DFT results

Crystal; Space group; System; Theory; Remark; Electron effective mass m* [m0]
ordered Zr0.75Ti0.25O2; Amm2; -; DFT (PBEsol); doubtful; 1.26
TiSiC2; P63mc; +3% biaxial strain in the (0001) plane; DFT (PBEsol); -; 0.42
Li2TaNbO6; R-3; +1% uniaxial strain along [1-100]; PW91; doubtful; 0.60
cubic perovskite AlLaO3; -; -; PBE+D4; -; 0.56
NbBiPb2O6; Pmm2; -; LAK; -; 0.57
AgScO2; R3m; -; DFT (LDA); -; 0.46
K6Si2O7; P21/c; +1.6% uniaxial strain parallel to [010]; DFT (LDA); -; 0.46
monoclinic In2Ge2O7; -; -; DFT (PBE); -; 0.22
ordered YTa0.5Nb0.5O4; C2; -; mBJ; -; 3.27
WMoSSe3; P3m1; -1% uniaxial strain along [11-20]; DFT (LDA); doubtful; 0.52
ordered Ga0.25Al0.75P0.75As0.25; R3m; uniaxially strained by +2.4% along [0001], zero transverse strain; r2SCAN+D3(BJ); -; 0.34
Ga3AlP4; Cm; -; DFT (r2SCAN); doubtful; 0.33
ordered Sn0.25Ge0.25Si0.5O2; Imm2; -; DFT (PBEsol); -; 0.31
ordered Sc0.6In0.4N; I4/mmm; uniaxially strained by +2.25% along [001], zero transverse strain; DFT (r2SCAN); -; 0.35
Ge3Si11; Imm2; uniaxially strained by +3% along [100], zero transverse strain; GFN1-xTB (tight binding); doubtful: the gap is so narrow that the bands may be inverted; 0.38
Pb2InCsF6; R3; -; DFT (PBE); -; 0.86